First-principles data

Q: What does r2SCAN+D3(BJ) give for Zr2Hf3Se7Te3 (P3m1)?
A: The density of states within about 0.4 eV of the Fermi level is 0.184 states/eV per atom.